A neutral Ge vacancy in GeSi2C2Sn (space group P63mc) (36-atom cell) was studied in r2SCAN, where its mean outward displacement of first-shell atoms from the defect site equals -0.381 Å and its greatest distance moved by any host atom equals 0.461 Å. Within PBEsol, a (10-10) slab of trigonal In<sub>3</sub>Sb<sub>2</sub> (space group P-3m1) (4.2 Å film) is found to have a WF of 4.24 eV. Within DD-RSH-CAM, Mo substituting for Zr (MoZr) in monoclinic ZrSe<sub>3</sub> (space group P2<sub>1</sub>/m) (1 in 12) (remark: doubtful: a hybrid seldom loses a moment, so this one has probably kept a false state from its start) is found to have a M<sub>tot</sub> per cell of 0.000 μ_B and a largest on-site spin moment of 1.025 μ_B. Within optPBE-vdW, a neutral Cu vacancy in HfPd5Cu2 (space group C2/m) (32-atom cell) is found to have a density of states N(E) averaged over approximately E<sub>F</sub> ± 0.4 eV of 0.291 states/eV per atom. A neutral missing Fe atom (VFe) in rhombohedral AlFeRuMn (space group R3m) (32-atom cell) was studied in PBEsol, where its mean outward displacement of first-shell atoms from the defect site equals -0.060 Å and its greatest distance moved by any host atom equals 0.088 Å. Within PBEsol, a neutral missing Sb atom (VSb) in cubic AuSb (space group Fm-3m) (32-atom cell) is found to have a density of states N(E) averaged over approximately E<sub>F</sub> ± 0.4 eV of 0.489 states/eV per atom. tetragonal TaNiO<sub>4</sub> (space group I4<sub>1</sub>md) was studied in r2SCAN, where its m<sub>e</sub>* equals 3.34 m_e. The (001) surface of SrY2F8 (space group C2) (15.4 Å film) was studied in LDA, where its calculated energy band gap equals 6.31 eV. A (001) slab of monoclinic ZnPdMg<sub>3</sub> (space group C2/m) (11.3 Å film) was studied in r2SCAN+SOC (remark: doubtful: it includes the strain energy of another functional's geometry), where its E<sub>surf</sub> equals 1.13 J m⁻². A 2D form of AgSeO3 (space group P2_1/m) (1 monolayer) was studied in HSE06+D3(BJ), where its WF equals 6.15 eV. Within PBEsol, tetragonal Al<sub>4</sub>GaP<sub>2</sub>As<sub>3</sub> (space group I-4m2) is found to have a heat of formation of -0.45 eV/atom. A (11-20) slab of rhombohedral In<sub>4</sub>P<sub>3</sub>As (space group R3m) (8.4 Å film) was studied in HSE06, where its conduction band minimum below the vacuum level equals 3.73 eV.